crystal  case  theory  remark  Gibbs energy change under standard-state conditions at 25 °C [kJ/mol]
aqueous conversion of [MoO(O2)3]²⁻ (roughly pentagonal bipyramidal, singlet, ligand bound by 6 O) to [MoO(HO2)(O2)2(OH)]²⁻ (pentagonal bipyramidal, singlet, ligand bound by 5 O, protonated at O)  balanced by liquid water; ligand, in any protonation state: peroxide  PBE0-D3(BJ)/SMD//B3LYP-D4 with no outer waters  not checked against measurements  27.3
aqueous conversion of [Fe(CH3N5)2(OH)2(H2O)2]⁺ (distorted octahedral, sextet, ligand bound by 2 ring N, protonated at ring N ×2) to [Fe(CH2N5)(CH3N5)(OH)(H2O)3]⁺ (octahedral, sextet, ligand bound by 2 ring N, protonated at ring N)  balanced by liquid water; ligand, in any protonation state: 5-aminotetrazolate  PBE0-D3(BJ)/SMD//B3LYP-D4 with no outer waters  not checked against measurements  -0.7